DFT results

r2SCAN+U run on K3MoO5 (P-3m1) finished: largest atomic moment = 0.88 μB, magnetisation = 0.00 T, lead of parallel spins over the best other order = -90 meV per magnetic atom
the study of a defect (r2SCAN+rVV10, against HSE06's band edges) run on Cu2HgTeI2 (P31), interstitial H finished: defect's formation energy in mid-gap, under the growth that favours it = 1.61 eV
r2SCAN run on AlCo2B2 (I41/amd, no. 141) (remark: the magnetic order is undecided) finished: largest atomic moment = 0.28 μB, magnetisation = 0.00 T, size of the spin polarisation at Fermi level = 0.00 %, lead of parallel spins over the best other order = -1 meV per magnetic atom
r2SCAN+rVV10 run on CdAg2GeTe4 (I-4, no. 82) finished: calculated band gap = 0.36 eV
r2SCAN+rVV10 run on Sr2Li4SbTe2Br (P3m1, no. 156) finished: shear modulus = 14 GPa, Young's modulus = 36 GPa
r2SCAN, against HSE06's band edges run on TaKSi2O7 (P4/mbm, no. 127), B_Si center finished: defect's acceptor level, above the valence-band top = 1.49 eV, defect's deepest level, from the nearer band edge = 1.49 eV
r2SCAN+rVV10 run on Zn2CuNiSb (P3m1, no. 156) finished: energy of formation = -0.03 eV per atom
r2SCAN run on V2O3 (Ia-3) finished: density = 4.86 g/cm³, energy above competing phases = 24 meV/atom, cohesive energy = 6.20 eV/atom, states at Fermi level = 0.56 per eV per atom [experimental value: V2O3 (R-3c): cohesive energy 6.2 eV per atom (heat of atomization of crystalline solid); V2O3 (rhombohedral, R-3c): density 4.843 g/cm³ (298 K)]
r2SCAN run on Zn9CuNi12RbSb2 (P4/mmm, no. 123) finished: highest vibration at Γ, without the longitudinal shift = 271 cm⁻¹
r2SCAN+rVV10 run on Al4Ge3Sb4SiO24 (Pmm2) finished: calculated band gap = 2.84 eV
r2SCAN+rVV10 run on ScNa2SbSe4 (R-3m, no. 166) finished: density = 4.59 g/cm³, energy above competing phases = 21 meV/atom, cohesive energy = 3.79 eV/atom
r2SCAN run on HfCd2PbO6 (R3, no. 146) finished: density = 8.64 g/cm³, energy above competing phases = 48 meV/atom, cohesive energy = 4.75 eV/atom
r2SCAN run on irarsite (IrAsS) (P213, no. 198), (100)-oriented surface (remark: on (100), nearest to As and Ir) finished: barrier to splitting gaseous H2 in r2SCAN = 0.15 eV, barrier to splitting adsorbed H2 in r2SCAN = 0.92 eV, transition-state energy for splitting H2 in r2SCAN = 0.15 eV
r2SCAN run on M-NbGdO4 finished: mean surface energy of the equilibrium shape = 1.07 J/m², share of the equilibrium shape on its main form of face = 28 %, flatness of the equilibrium shape = 1.44, elongation of the equilibrium shape = 1.05, sphericity of the equilibrium shape = 0.91, formation energy of a 5 nm particle = -3.301 eV per atom
r2SCAN run on Y3AlC3 (Pnma) finished: shear modulus = 55 GPa, Young's modulus = 143 GPa
r2SCAN run on Ca4SiTe2 (Pnma) finished: density = 3.35 g/cm³, energy above competing phases = 119 meV/atom, cohesive energy = 3.72 eV/atom
r2SCAN+rVV10 run on SnPbCs2Br2Cl4 (P21/m, no. 11) finished: energy of formation = -1.65 eV per atom
r2SCAN run on Al3MnHf2(11-20) surface (R-3m, no. 166) finished: work function = 4.29 eV
HSE06+MBD-FI (on r2SCAN+D4's structures) run on Cu2BiSbS4 (Pmn21, no. 31), scheme: MBD-FI, parts: layers finished: exfoliation energy in HSE06+MBD-FI = 54.8 meV/Å²
PBEsol against the same mixture run on Al4BeB2O10 (P21/c, no. 14), compare: mixture finished: energy in PBEsol above the mixture of its competing phases = 26 meV per atom
HSE06 run on Ti6Sc2Co2Sr15O35 (P-1, no. 2) finished: calculated band gap = 1.18 eV
r2SCAN+rVV10 run on Mg9Sc9KB30 (P31m, no. 157) finished: net moment = 0.00 μB per atom
r2SCAN run on LaHfN2 (R-3m), (10-17) surface finished: work function = 2.04 eV
r2SCAN run on AlTaN2 (P63/mmc), (10-10) surface finished: work function = 3.92 eV